Computed values

Crystal & System & Method & Remark & Initial-state In 1s core-level shift (CLS) from the mean In binding energy in the defect-free film [eV] & In 1s BE shift (initial state only, same atom, defective minus pristine) [eV] \\
\hline
reduced-density amorphous InGaZnO4 (ρ = 4.75 g cm⁻³) & In atom (bonded to 5 O; to 4 O without the defect; 3.82 Å from the defect) at interstitial H (charge -1; as H on metal; nearest metals Ga at 1.6 Å, Ga at 2.0 Å, Ga at 2.8 Å, Zn at 3.3 Å and In at 3.4 Å) & r²SCAN & not checked against measurements; a learned potential made the glass; usually not the lowest form at this charge; without the cell's charged background, about 0.2 eV higher per unit of positive charge; with the core hole its sign may differ & 0.12 & -0.23 \\
amorphous In-Ga-Zn oxide (In:Ga:Zn = 2:1:1) & In atom (neighbours O at 2.05, 2.10, 2.10, 2.14 and 2.26 Å; nearest metal In at 3.07 Å; 2.22 Å from the defect) at an O vacancy (charge +2; the missing O was bonded to 3 In and 1 Zn; nearest metals In at 2.2 Å, In at 2.2 Å, In at 2.4 Å, Zn at 2.9 Å and In at 3.6 Å) & r²SCAN & not checked against measurements; a learned potential made the glass; includes a lasting rearrangement of the glass; without the cell's charged background, about 0.2 eV higher per unit of positive charge; with the core hole its sign may differ & 0.53 & 0.57 \\
a-InGaZnO (In:Ga:Zn = 3:1:1) & In atom (bonded to 5 O and 1 H; to 5 O without the defect; 1.88 Å from the defect) at interstitial H (charge -1; as H on metal; nearest metals Zn at 1.7 Å, In at 1.9 Å, Zn at 2.3 Å, In at 2.7 Å and In at 3.3 Å) & r²SCAN & not checked against measurements; a learned potential made the glass; usually not the lowest form at this charge; includes a lasting rearrangement of the glass; without the cell's charged background, about 0.2 eV higher per unit of positive charge; with the core hole its sign may differ & -0.40 & -0.36 \\
a-InGaZnO (In:Ga:Zn = 3:1:2) & In atom (bonded to 6 O; 3.74 Å from the defect) at an O vacancy (charge 0; the missing O was bonded to 1 In, 2 Ga and 1 Zn; nearest metals In at 1.7 Å, Ga at 2.0 Å, Zn at 2.1 Å, Ga at 2.2 Å and In at 3.7 Å) & r²SCAN & not checked against measurements; a learned potential made the glass; it may ionize in a larger cell; with the core hole its sign may differ & -0.28 & -0.03 \\
In2O3 with an amorphous structure & In atom (bonded to 5 O; 3.25 Å from the defect) at interstitial H (charge +1; as a hydroxyl; nearest metals In at 2.6 Å, In at 2.6 Å, In at 2.7 Å, In at 3.1 Å and In at 3.3 Å) & r²SCAN & not checked against measurements; a learned potential made the glass; without the cell's charged background, about 0.2 eV higher per unit of positive charge; with the core hole its sign may differ & 0.26 & 0.08 \\